Computed values

Within DFT (r2SCAN), Ga₃NPSb in C2 is found to have a cell parameter a of 5.330 Å, a lattice parameter b of 16.32 Å and a length of lattice vector c of 3.677 Å. V₃Ru(110) surface in Fm-3m (6.3-Å-thick slab) was studied in HISS (remark: doubtful: it includes the strain energy of another functional's geometry), where its E_surf equals 3.27 J/m². Within DFT (PBEsol), the (11-20) surface of AlGeP in P3m1 (9.8 Å film) is found to have an E_surf of 1.01 J/m². Within DFT (PBEsol), AgHg₂AlS₄(100) surface in I-42m (5.8-Å-thick slab) is found to have an E_vac − E_VBM of 6.31 eV. Within r2SCAN+rVV10, SrPtAuSn₂ in P4/nmm (remark: doubtful) is found to have a density of electronic states g(E) within roughly 0.2 eV on either side of the Fermi level of 0.355 states/eV per atom. Within DFT-LDA, Y₆SiAs₂Se₃ in C2/m is found to have a density of electronic states g(E) within roughly 0.4 eV on either side of the Fermi level of 0.288 states/eV per atom. Within DFT (PBEsol), Pd₅Sn in R32 is found to have a heat of formation of -0.36 eV/atom. strontium iodide in R-3m was studied in HSE06+D3, where its cell parameter a equals 4.801 Å and its length of lattice vector c equals 42.66 Å. Neutral Li in an interstitial position (Liᵢ) in ZnCrPO₅ in P-1 (vs. pure elements, 32 atoms/cell) was studied in hybrid DFT (HSE06) (remark: doubtful: it includes the strain energy of another functional's geometry), where its formation enthalpy equals -0.76 eV. Within DFT (r2SCAN), the (100) surface of AgGaO2 in Pna21 (8.2 Å film) is found to have an E_surf of 0.97 J/m². A neutral P vacancy (V(P)) (site 2 of 2) in Sc₈P₃S₄ in C2/m (vs. pure elements, 30 atoms/cell) was studied in r2SCAN+rVV10 (remark: doubtful: it includes the strain energy of another functional's geometry), where its formation enthalpy equals 3.85 eV. Hf₂Nb₃TiC₆(100) surface in C2/m (4.8-Å-thick slab) was studied in hybrid DFT (HSE06), where its calculated band gap equals 0.00 eV. Within r2SCAN+D3(BJ), a neutral vacancy (V(P)) (site 4 of 4) in phosphorus in Amm2 (24-atom supercell) is found to have a total spin moment m_s of the cell of 1 μ_B and a largest atomic spin magnetic moment of 0.289 μ_B. Within r2SCAN+SOC, Zr₃AlC₂ MAX phase is found to have a density of electronic states g(E) within roughly 0.4 eV on either side of the Fermi level of 0.266 states/eV per atom. Within hybrid DFT (HSE06), TiHf₂NbO₈(010) surface in Cmmm (10.2-Å-thick slab) is found to have a work function of 4.11 eV. Within HSE12s, a (101) surface slab of Ti₃RuZn₂ (t_film ≈ 9 Å, surface ∥ parent {310}_cubic, outermost Ti → Zr) is found to have a density of electronic states g(E) within roughly 0.2 eV on either side of the Fermi level of 0.368 states/eV per atom and a DOS spin polarization near E_F of -46.02 %.